DFT results

r2SCAN predicts that MgO$_8$Si$_2$Sr$_3$ (C2/c, #15) has an rms vibrational amplitude of Si in the a direction at 298 K of 0.065 Å, an rms vibrational amplitude of Si in the b direction at 298 K of 0.063 Å, a square root of the c-axis mean-square displacement (MSD) of Si at 298 K of 0.062 Å, an rms vibrational amplitude of O in the a direction at 298 K of 0.104 Å, an rms vibrational amplitude of O in the b direction at 298 K of 0.094 Å and a square root of the c-axis mean-square displacement (MSD) of O at 298 K of 0.093 Å.